Calculated properties

When GaAl₂P₃ (gallium aluminum phosphide) (P3m1) is calculated with r²SCAN, the bulk modulus is 89 GPa. We ran RPBE on a (101) slab of W₂B (tungsten boride) (I4/mcm) and found that its work function is 4.2 eV. When telluronevskite (Bi₃TeSe₂) (P3̄m1) (temperature: 300, doping: 20) is calculated with r²SCAN, the complexity factor with 10²⁰ electrons per cm³ at 300 K is 5.1, the ratio of the best axis's peak power factor with electrons at 300 K to the worst axis's at that doping is 3.9, the complexity factor with 10²⁰ holes per cm³ at 300 K is 5.3, the ratio of the best axis's peak power factor with holes at 300 K to the worst axis's at that doping is 29.8 and the two-signed Seebeck coefficient at 300 K is -12 μV/K. When a (110)-oriented zinc-blende GaSb surface is calculated with RPBE (remark: relaxed again to a volume 9% larger than its try's), the adsorption energy of N by RPBE is 1.82 eV.